Calculated properties

Compound	System	Functional	Remark	Estimated kinetic energy remaining in the outward motion of Mo once free of the surface, given a recoil of 8.089 eV [eV]	Estimated kinetic energy remaining in the outward motion of Mo once free of the surface, given a recoil of 12.58 eV [eV]
initially clean Mo(110) with 7.2 H atoms added per nm²	recoil ejection of MoH from the surface, kick along the outward normal to the group MoH as a whole with ligands that it shared with its neighbours, which has 10 Mo-Mo, 1 Mo-H and 2 H-Mo bonds to the surface and whose Mo lies 1.11 Å below the highest atom, 0.84 nm² cell at 0 K	r2SCAN molecular dynamics	not checked against measurements	0.12	4.69